{"compound": "film of Mo (110) on Sr2TiO4 (001) (K2NiF4 structure)", "method": "r2SCAN+rVV10", "remark": "this method failed a lab check: a work of adhesion's change between two substrates", "work of separation [J/m²]": 1.25, "work of adhesion (at most twice the metal's surface energy) [J/m²]": 1.25, "contact angle [degrees]": 129}